First-principles data

Al2Se3 (P3m1, No. 156), neutral Se vacancy (VSe) (site 2 of 3), 45-atom supercell, Se-rich conditions by r2SCAN+D3(BJ) -> formation energy 3.86 eV
RuPt8 (I4/mmm), (110) surface, 11.7 Å film by HISS -> density of states within about 0.2 eV of the Fermi level 0.834 states/eV per atom
Al2ZnNi2(0001) slab (P-3m1, No. 164), 9.7 Å thick film by HSE06 (remark: doubtful: it includes the strain energy of another functional's geometry) -> surface energy 1.71 J/m²
InZn2Ca2 (P4/mbm, No. 127), substitutional Sn on the In site (SnIn), 1 of 6 replaced by HSE06 (remark: doubtful: it includes the strain energy of another functional's geometry) -> substitution energy -0.24 eV
SrCoRuGe2 (I-4m2), Ir substituting for Co, 1 in 5 by PBEsol -> density of states within about 0.4 eV of the Fermi level 0.516 states/eV per atom
SnMnNa2O4 (P2/m, No. 10), substitutional Al on the Mn site (AlMn), 1 of 4 replaced by PBEsol -> density of states within about 0.4 eV of the Fermi level 0.062 states/eV per atom, spin polarisation near the Fermi level -7.86 %, net spin moment of the cell 14.81 μB, largest spin moment on one atom 4.276 μB
BaOsF6 (R-3m), Y substituting for Ba, 1 in 4 by PET-OMat-S (machine-learned potential) -> substitution energy 0.76 eV
B-Nb2O5 (C2/c), H substituting for O (next to 3 Nb), 1 in 20 by r2SCAN -> net spin moment of the cell 1 μB, largest spin moment on one atom 0.296 μB
AuCsTe(001) slab (Pmma, No. 51), 14.5 Å thick film by HSE03+SOC -> calculated smallest direct gap 1.615 eV
BaAlSiF (P4/nmm), (100) surface, 12.6 Å film by HSE06 -> electron affinity 3.09 eV
Pt3Sr (R-3m, No. 166), neutral Pt vacancy (VPt) (site 2 of 3), 36-atom simulation cell by HSE06 -> density of states within about 0.4 eV of the Fermi level 0.425 states/eV per atom
Ir2MoMg (P4/mmm, No. 123), substitutional Fe on the Mo site (FeMo), 1 of 8 replaced by PET-OMat-S (machine-learned potential) -> substitution energy 0.80 eV